InSn4Sb5 (space group R3m, no. 160)
functional: r²SCAN+rVV10
net magnetization: 0.00 μB per atom

ZnGeAsP(021) surface (space group Cc, no. 9)
functional: r²SCAN
remark: may be polar
specific surface energy: 0.92 J m-2

Al4As2S3 (space group Pca21, no. 29)
functional: r²SCAN+rVV10
net magnetization: 0.00 μB per atom

Bi2O2(TeO3) (space group Aem2)
functional: r²SCAN+rVV10
incompressibility: 54 GPa

MgSc3NOF12 (space group R3m, no. 160)
functional: r²SCAN+rVV10
V/N: 16.8 Å3/atom

Li2MgF4 (space group R-3m)
functional: HSE
HSE06 maximum zone-center phonon frequency without the non-analytical term correction: 522 cm^-1
integrated molar absorption coefficient of the strongest IR line at the HSE06 level: 759 km/mol per formula unit
volume-normalized sum of all IR mode intensities calculated with HSE06: 27.48 km/mol per Å³
HSE06-calculated ratio of the strongest infrared line's strength to the summed strength of all lines: 38 %

Sc4N3 (space group R-3m)
functional: r²SCAN
mass per unit volume: 3.94 g/cm^3
ΔE vs. competing phases: 12 meV/atom
E_coh per atom: 6.23 eV atom⁻¹
DOS(EF): 0.25 per eV per atom

LaTe3S (space group P4/nmm, no. 129)
functional: r²SCAN+rVV10
mass per unit volume: 6.14 g/cm^3
E_coh per atom: 4.13 eV atom⁻¹
DOS(EF): 0.273 per eV per atom

IrPtP3S (space group P21, no. 4)
functional: HSE
calculated min. direct gap: 1.87 eV

ReOs2GaGe4 (space group Pnn2, no. 34), temperature: 300
functional: Boltzmann equation in r²SCAN
r²SCAN-calculated mean κph at 300 K: 2.1 W/(m K)
smallest principal value of the lattice thermal conductivity tensor at 300 K from the Boltzmann transport equation with r²SCAN: 1.64 W/(m K)
max/min LTC anisotropy at 300 K (DFT-r2SCAN + BTE): 1.50
mean fractional phonon linewidth ⟨Γ/ω⟩ at T = 300 K from r²SCAN: 2.1 %
relative coherence contribution to the lattice thermal conductivity at 300 K (BTE, r2SCAN): 22.53 %

Zn2SnGeN4 (space group I-4, no. 82)
functional: r²SCANh
remark: without LO-TO splitting
highest optical phonon frequency at Γ: 740 cm^-1

NiTa2O6 (space group Pbcn, no. 60)
functional: r²SCAN+U
Γ-point spin-phonon shift: 1 cm^-1
lowest Γ-point optical phonon frequency across both magnetic orders: 28 cm^-1

wurtsalt ZnZrN2
functional: HSE
HSE06 Fermi surface complexity factor for electrons: 20.0
smallest principal electron effective mass (HSE06): 0.83 m_0
maximum eigenvalue of the electron effective mass tensor at the HSE06 level: 5.42 m_0
min[E_CB2(k) − E_CB1(k)] for k near the CBM (HSE06): 1.63 eV
assured electron complexity factor (HSE06): 20.0
assured conduction-band density of states effective mass at the HSE06 level: 8.54 m_0

GaN (space group P42/mnm, no. 136)
functional: Boltzmann equation in r²SCAN
relative coherence contribution to the lattice thermal conductivity at 300 K (BTE, r2SCAN): 0.10 %
max/min LTC anisotropy at 300 K (DFT-r2SCAN + BTE): 1.43
smallest principal value of the lattice thermal conductivity tensor at 300 K from the Boltzmann transport equation with r²SCAN: 137.93 W/(m K)
average frequency-normalised phonon linewidth at 300 K (Boltzmann transport, r2SCAN): 0.54 %
r²SCAN-calculated mean κph at 300 K: 157.9 W/(m K)
measured: GaN (P63mc): thermal conductivity = 2.2 W/(cm K) (n-type)

Mg6VO7 (space group R-3, no. 148)
functional: r²SCAN+U
V/N: 9.4 Å3/atom

HgV2O6 (space group Cmce)
functional: r²SCAN+D4
net magnetization: 0.00 μB per atom

Sc2NbVIr4Sb4 (space group I-4)
functional: r²SCAN with the gap of HSE06, with independent particles
k (film, λ = 365 nm): 2.27
optical constant n of the film at a wavelength of 365 nm: 4.17

sulvanite-type Cu3VTe4
functional: r²SCAN
mass per unit volume: 6.05 g/cm^3
ΔE vs. competing phases: -49 meV/atom
E_coh per atom: 3.48 eV atom⁻¹

K6NaGeVO8 (space group P21, no. 4)
functional: HSE
net magnetization: 0.00 μB per atom

V2O5 (space group Fdd2, no. 43)
functional: r²SCAN
mass per unit volume: 2.37 g/cm^3
ΔE vs. competing phases: 52 meV/atom
E_coh per atom: 5.79 eV atom⁻¹
measured: V2O5 (Pmmn): cohesive energy = 5.68 eV per atom (atomization enthalpy at 298 K, from measured heats, thermochemical cycle); V2O5 (rhombic, Pmmn): density = 3.357 g/cm³ (291 K)

TmOs2 (space group P63/mmc, no. 194)
functional: r²SCAN
plasma energy ħω_p (r2SCAN): 4.07 eV
r2SCAN square-wire resistivity ρ (w = 8 nm, T = 300 K): 58.4 μΩ cm
phonon-limited resistivity at 77 K from the Ziman formula (r2SCAN): 15.74 μΩ cm
electron transport lifetime τtr at 300 K (Drude model, r2SCAN): 3.7 fs
r2SCAN phonon-limited TCR at 300 K: 0.348 % per K
resistivity anisotropy ρ_max/ρ_min: 2.01

ScSe2 (space group C2/m, no. 12), temperature: 300
functional: Boltzmann equation in r²SCAN
orientation-averaged phonon thermal conductivity at 300 K from r²SCAN Boltzmann transport calculations: 5.77 W/(m K)
smallest principal value of the lattice thermal conductivity tensor at 300 K calculated with the r²SCAN functional: 2.80 W/(m K)
κph anisotropy (most conductive over least conductive direction) at T = 300 K in r2SCAN: 2.7
mean fractional phonon linewidth ⟨Γ/ω⟩ at T = 300 K from r²SCAN: 1.6 %
relative coherence contribution to the lattice thermal conductivity at 300 K (BTE, r2SCAN): 2.21 %

TmCoH3 (space group Cmcm, no. 63)
functional: r²SCAN
κ-weighted median phonon MFP (r2SCAN, BTE, 300 K): 105.7 nm
proportion of heat-carrying phonon scattering due to four-phonon interactions in an r2SCAN BTE calculation at 300 K: 4.0 %

CoNi2Be3 (space group P-3m1, no. 164)
functional: r²SCAN
net magnetization: 0.00 μB per atom